transition-state theory on optB88-vdW//r²SCAN+rVV10 gives MoO2Cl2 adsorbed on a full inhibitor layer of hexamethyldisilazane (bound by SiMe3(NHSiMe3) + H* → SiC3H9* + SiC3H11N; 2.8 per nm²), less one molecule per cell, on amorphous SiO2 with 4.1 OH per nm² (1.45 nm² cell, gas at 10 Pa) (remark: not checked against measurements; one patch of a glass that a learned potential made; the slab has a lower form; with estimated vibrations) a log10(θ) at adsorption-desorption equilibrium for the intact molecule, 400 °C, reactions ignored of -8.3. CCSD(T)//ωB97X-D3(BJ) gives the gas-phase dissociative ionization e⁻ + SeCl(OiPr) → SeCl + OiPr⁺ (rearranged) + 2 e⁻ (remark: not checked against measurements) a thermochemical reaction threshold ΔE(0 K) of 8.16 eV. ωB97M-V//ωB97X-D3(BJ) gives the dissociation of SiOF(OH)⁻ into SiO(OH) and F⁻ in the gas phase (remark: not checked against measurements) a dissociation energy at 0 K of 3.95 eV. rev-vdW-DF2 predicts that the reaction Rh(MeCp)(chd)* + O* → Rh(MeCp)* + cyclo[CH(O)CHCH2CH2CHCH]* on Rh(211) (chd: 1,3-cyclohexadiene) (remark: this method missed its lab check; the barrier may be too low, as DFT didn't follow the whole path; a lower minimum lies just before the saddle; DFT didn't follow the whole path) has a barrier height from the separately adsorbed reactants of 1.53 eV. PBE0-D3(BJ) on r²SCAN+rVV10 geometries predicts that the reaction Al-O + H2O → Al-OH + H-O of one molecule with one Al-O bond in Zr2Al2O7 in the amorphous state (single site picked for low TS energy, d(Al–O) = 1.75 Å, attacked Al coordination 4 O, leaving O coordination 2 Al + 1 Zr, angles to the bond at that O = 108°, 112°) (remark: the same calculation in r2SCAN+rVV10 missed its lab check on reaction energies; a learned potential made the glass; other bonds change too; the search is unsure in glasses with a metal; the molecule falls apart with no barrier; the attacked bond doesn't fully break) has a reaction energy relative to the gas-phase molecule and the pristine glass (negative = exothermic) of -0.54 eV. PBEsol on HSE06 geometries predicts that La_Zr in m-zirconia (charge 0, spin 1/2, about C1 symmetry, nucleus: Zr with 7 O at 2.03 to 2.47 Å, 2.05 Å from the atom with the most spin) (remark: a lower, rearranged state exists) has a ⁹¹Zr quadrupole coupling constant CQ of 27.8 MHz and a spin-up minus spin-down electron count in the atom's Voronoi cell of -0.010 electrons. rev-vdW-DF2 predicts that SiCl2I2 on the Si-terminated PtSi(011) surface (axes b < a < c) (remark: a pose with a barely broken bond is lower; some starts fell apart, so it may be short-lived) has a change in zero-point energy upon adsorption of 0.01 eV, a net charge of the adsorbed species by Bader analysis of -0.01 e, a work function change upon adsorption at one adsorbate per 1.58 nm² of -0.06 eV and a highest harmonic wavenumber of the adsorbate of 559 cm⁻¹. ωB97M-V/SMD//B3LYP-D4 predicts that the aqueous cleavage of the Si-O bond of Si(OH)2-O in the ring Si(OH)2O(SiH2O)3 (a cluster model of SiO2) by H3PO4 (3 additional explicit H₂O, etchant at 1 mol L⁻¹, associative reaction path) (remark: this method missed its lab check; in ωB97M-V/SMD it lies below a neighboring minimum, so is no barrier from that side) has a ΔG‡ for Si-O bond cleavage via TS3 measured from the separated reactants at 25 °C of 59.1 kJ/mol. HSE06 ΔSCF on r²SCAN+rVV10 geometries predicts that a Cl atom (in Cl3Si; bonded to Si; one of 3 alike) of reacted SiCl4 (split into Cl3Si (on Ge) and Cl (on Ge)) on unpassivated germanium (100) in the p(2×2) tilted-dimer structure (θ = 0.78 nm⁻²) (remark: its lab check passed, but had no case like this; other products may be lower) has a Cl 2p3/2 BE (vs. E_vac of the adsorbate-free surface, one-point calibration to experiment) of 204.52 eV. HSE06 ΔSCF on r²SCAN+rVV10 geometries gives a surface Hf atom (bonded to 6 O, and to N of the adsorbate; 3.8 Å below the adsorbate-free surface's top heavy atom) beside intact adsorbed benzotriazole on amorphous HfO2 with a surface OH density of 6.7 nm⁻² (θ = 0.84 nm⁻²) (remark: its lab check passed, but had no case like this; one small patch, and a learned potential made the glass; its calibration, in a metal, may not carry over; less sure for a transition metal in a compound) a Hf 4f7/2 BE (vs. E_vac of the adsorbate-free surface, one-point calibration to experiment) of 20.25 eV. LAK on r²SCAN geometries gives an O atom (of a hydroxyl; neighbours Zn at 2.07 Å (which has 4 O), In at 2.22 Å (6 O), In at 2.29 Å (6 O); H at 0.975 Å; 0.97 Å from the defect) at interstitial H (charge -1; as a hydroxyl; nearest metals Zn at 2.3 Å, Zn at 2.5 Å, In at 2.6 Å, In at 2.6 Å and Ga at 3.0 Å) in amorphous InGaZnO4 (cooled at 3 K/ps) (remark: such values missed their lab check; a learned potential made the glass; it may ionize in a larger cell; metals trap two of the electrons, and in HSE06 such forms are almost never as stable as charge +1) a nuclear quadrupole coupling constant C_Q of ¹⁷O of -5.96 MHz and an asymmetry ηQ of the quadrupole coupling tensor of 0.32. r²SCAN+rVV10//rev-vdW-DF2 gives NiF2 adsorption on Ni-terminated δ-Ni2Si(100), axes ordered b < a < c (remark: the same calculation in rev-vdW-DF2 missed its lab check; a pose with a barely broken bond is lower; some starts fell apart, so it may be short-lived) an adsorption energy E_ads (negative = bound) of -2.82 eV and a ΔEf (vs. Ni(s), HF(g), H2(g)) of -0.61 eV. CCSD(T)//ωB97X-D3(BJ) gives the formation of the CO⁺/Ni(CO)2⁻ ion pair in electron collisions with free Ni(CO)3 molecules (remark: not checked against measurements; spin-contaminated) a thermochemical reaction threshold ΔE(0 K) of 15.06 eV. PBE0-D3(BJ)//ωB97X-D3(BJ) gives the gas-phase dissociative electron attachment e⁻ + Mo(NtBu)2(NMe2) → Mo(NtBu)2 + NMe2⁻ (remark: not checked against measurements; a ground state's spin is unsure) a thermochemical reaction threshold ΔE(0 K) of 3.14 eV. r²SCAN+rVV10 predicts that the reaction O-H* + MoOF4 → O-MoOF3* + HF on OH-terminated amorphous Ta2O5 (4.7 OH nm⁻²) (surface cell area 1.27 nm²) (remark: one patch of a glass that a learned potential made; the slab has a lower form) has a dTS(H–F) of the bond formed in the reaction of 1.04 angstrom, a dTS(Mo–O) of the bond formed in the reaction of 1.82 angstrom, an O–H separation at the saddle point for the bond that breaks of 1.35 angstrom, a Mo–F separation at the saddle point for the bond that breaks of 2.37 angstrom, a lower bound on the magnitude of the imaginary vibrational frequency at the transition state of 36 cm⁻¹ and a ZPE correction to the transition-state energy, relative to the separated reactants of 0.02 eV. PBEsol + SOC + Landauer transport predicts that the Σ11 (113)[1-10] symmetric tilt grain boundary in bcc Ta (remark: the same calculation in r2SCAN missed its lab check) has a specific resistance (resistance × area) of 0.712 fΩ m², a 1 − T̄ (T̄ = mean electron transmission probability) of 55.9 % and a specific Landauer conductance (per unit area) of 0.7855 ×10¹⁵ S/m². transition-state theory on r²SCAN+rVV10 gives bis(ethylcyclopentadienyl)ruthenium adsorbed on a full inhibitor layer of iodoethane (bound by EtI → C2H4* + I* + ½ H2; 2.5 per nm²), less one molecule per cell, on clean ruthenium (0001) surface (1.57 nm² slab cell, gas phase at 10 Pa) (remark: not checked against measurements; with estimated vibrations) a log10(θ) at adsorption-desorption equilibrium for the intact molecule, 250 °C, reactions ignored of 0.0. r²SCAN+rVV10 predicts that pseudomorphic Ru/Os(0001) (2 monolayers) has a work function Φ of 5.10 eV, a shortest distance between the first layer and substrate Os atoms of 2.66 angstrom, a Bader partial charge per atom in the first layer of 0.10 e, a magnitude of the topmost atomic layer's Hirshfeld magnetic moment per atom (spin only) of 0.00 μB and a surface d-band center vs. EF, top layer of -1.53 eV. r²SCAN + T-matrix and Boltzmann transport gives Mg_Be in wurtzite beryllium oxide [No. 186] (neutral defects, 1 × 10²⁰ cm⁻³, directionally averaged) (remark: this method missed its lab check) a loss of lattice thermal conductivity (LTC) at 300 K of 44 % and an added lattice thermal resistivity Δ(1/κL) at 300 K of 2.2 m K/kW. optB88-vdW//rev-vdW-DF2 gives CO2 adsorbed on the O-precovered (12.1 nm⁻²), Si-terminated (112) surface of tetragonal MoSi2 (supercell area of 1.24 nm²) (remark: the same calculation in rev-vdW-DF2 missed its lab check on clean surfaces; the surface itself rearranges; the layer has a lower arrangement that the search missed; may include a further rebuilding of the surface) an adsorption energy E_ads (negative = bound) of -0.39 eV. HSE06 hybrid DFT predicts that interstitial H near the interface of Si4O5N2 on Si(001) (2.4 Å into the Si from interface 1, bonded to 2 Si at charge +1, bonded to 1 Si at charge -1) (remark: one site in one model; its depth differs with its charge; this method missed its lab check) has a +1/-1 trap level above the silicon valence band edge of 0.86 eV, an EC − Et (+1/-1, Si) of 0.27 eV, a (+1/-1) charge transition level above the a-Si4O5N2 VBM of 3.36 eV and a trap level (+1/-1) below EC of a-Si4O5N2 of 2.64 eV. PBE0-D3(BJ)/SMD//B3LYP-D4 predicts that the breaking of the Al-O bond in a cluster model of Al2O3, AlF2(H2O)-OAl(OH)2(H2O), by HF with H3O⁺ participation in the aqueous phase (route starting with metal binding of the new group, in 1 M pre-associated etchant with 3 extra explicit solvent waters) (remark: this method missed its lab check; the change with temperature is unreliable; the metal has fewer neighbors than in many solids, so may react far more easily than its film; the metal may hold too few waters; ωB97M-V's barriers on metals are below measured ones; forms with a further bridge, which can be much lower, were left out) has a base-10 logarithm of the per-bond Eyring rate in s⁻¹ at 80 °C and a pre-associated etchant concentration of 1 mol L⁻¹ of 7.0. ωB97M-V//ωB97X-D3(BJ) gives the gas-phase dissociation ZnEtCl⁺ → ZnCl + C2H5⁺ (remark: not checked against measurements) a dissociation energy at 0 K of 1.42 eV. r²SCAN+rVV10 predicts that B4 Al0.75Sc0.25N with 2.08% As occupancy of the anion site (fully relaxed Al36Sc12N47As supercell, one special quasi-random structure) (remark: not checked against measurements) has a lattice parameter a of 3.241 angstrom and a unit-cell dimension along the c axis of 5.009 angstrom. ωB97M-V/C-PCM//B3LYP-D4 gives Ge–Si bond cleavage in Ge(SiH3)(OH)2-SiH3 (a cluster model of SiGe) by F⁻ in aqueous solution (2 additional explicit H₂O, etchant at 1 mol L⁻¹, associative reaction path) (remark: this method missed its lab check; the change with temperature is unreliable; ωB97M-V's barriers for Ge and SiGe are far above those from measured etch rates) a decadic logarithm of the Eyring–Polanyi rate per bond in s⁻¹ at 80 °C with etchant at 1 mol dm⁻³ of -2.8. r²SCAN+rVV10 predicts that a Pca2_1 Hf0.5Zr0.5O2 (101) slab in vacuum (8 cation layers) (polarization along c, alternating Hf and Zr planes, 2 F⁻ adsorbed on the positive surface and as many O replaced by F on the negative surface per 37 Å² cell) (remark: not checked against measurements; includes the effect of the field from its faces' net charge; it may have no barrier to the lower form; only metastable) has an excess energy normalised to surface area, averaged over both sides, taking the crystal and free HF and H2O at 0 K as zero of 0.916 J m-2, an E − E_ref (ref.: bulk monoclinic P21/c with isolated HF and H2O at 0 K) of 301.6 meV per cation, an energy of reaction of HF with the clean slab to give surface charges and H2O, per charge pair (negative if downhill) of -2.966 eV and an E_rel with respect to the lowest minimum located for this film of 26 meV per cation. ωB97X-D3(BJ) predicts that gaseous MoCl4Br⁻ (triplet, anion of: bromotetrachloromolybdenum) has a maximum Hirshfeld net spin (α − β) at any one chlorine centre of 0.11 and a net Hirshfeld spin population at the Br site of 0.10. harmonic transition-state theory on rev-vdW-DF2 predicts that splitting of chemisorbed CH3CHCH2 into adsorbed CH3CHCH and a hydrogen adatom on Al-terminated θ-CuAl2(001) (remark: this method missed its lab check on barriers) has a log10 kf(200 °C) in s⁻¹ of -0.1, a log10 kf(300 °C) in s⁻¹ of 2.2, a log10 kf(400 °C) in s⁻¹ of 3.9, a log10(k_rev/s⁻¹) at 300 °C, per site at unit coverages of 1.8 and a log10 of the reactive sticking coefficient at 300 °C of -6.0. DFT (PBEsol) gives H randomly substituted for N in ZrN (zirconium nitride) [No. 225] (5.8 defects per 100 lattice sites, i.e. 12% of the N sublattice) a typical nearest-neighbor distance d(H–H) of 3.24 angstrom, a typical separation of H from its nearest N neighbour of 3.20 angstrom, a typical separation of H from its nearest Zr neighbour of 2.26 angstrom, a typical nearest-neighbor distance d(N–N) of 3.20 angstrom, a typical separation of N from its nearest Zr neighbour of 2.25 angstrom and a typical nearest-neighbor distance d(Zr–Zr) of 3.17 angstrom. B2GP-PLYP-D3(BJ)//ωB97X-D3(BJ) gives electron attachment to an isolated GeCl(NH2)3 molecule with dissociation into neutral GeCl(NH2)2 and the NH2⁻ anion (remark: not checked against measurements) a thermochemical reaction threshold ΔE(0 K) of 3.04 eV. DFT (PBEsol) predicts that randomly distributed O interstitials in TiSi2 (titanium disilicide) [No. 63] (6.1 defects per 100 lattice sites) has a density of states at the Fermi level of 0.35 states/(eV atom). r2SCAN meta-GGA predicts that RuAl [Pm-3m] (in compression along [100], other stresses relaxed) (remark: the structure may change to another form before the highest stress; past the first instability in r2SCAN) has a compressive load per unit instantaneous area at 19.5% axial shortening of 84.4 GPa, a compressive load per unit instantaneous area at 20% axial shortening of 84.6 GPa, a compressive load per unit instantaneous area at 22% axial shortening of 91.9 GPa, a compressive load per unit instantaneous area at 24% axial shortening of 104.6 GPa, a compressive load per unit instantaneous area at 26% axial shortening of 123.2 GPa and a compressive load per unit instantaneous area at 28% axial shortening of 147.3 GPa.